When the reaction O-Zr(NMe2)3* + H2O → O-Zr(NMe2)2(OH)* + HNMe2 (co-reactant's ligand exchange; following O-H* + Zr(NMe2)4 → O-Zr(NMe2)3* + HNMe2; the grafted Zr is bonded to two O of the surface) on hydroxylated monoclinic HfO₂(1̄11) with 2.3 terminal and 2.3 bridging OH/nm² (slab model with a 1.31 nm² lateral cell) is calculated with r2SCAN+rVV10 (remark: this method missed its lab check on barriers; the barrier may be largely the molecule's release from another site), the activation energy from the adsorbed state is 1.38 eV, the transition-state energy relative to the separated reactants is 0.02 eV and the reverse barrier from the adsorbed products is 1.25 eV. When the reaction O-H* + WF6 → O-WF5* + HF (first ligand exchange) on OH/H-terminated GaAs(110), with one OH per surface Ga and one H per surface As (slab model with a 1.35 nm² lateral cell) is calculated with rev-vdW-DF2//r2SCAN+rVV10 (remark: r2SCAN+rVV10 missed its lab check on barriers), the activation energy from the adsorbed state is 0.91 eV, the transition-state energy relative to the separated reactants is 0.05 eV, the reverse barrier from the adsorbed products is 1.43 eV and the overall kinetic barrier for reaction and desorption (largest cumulative climb between any state and a later one) is 0.91 eV.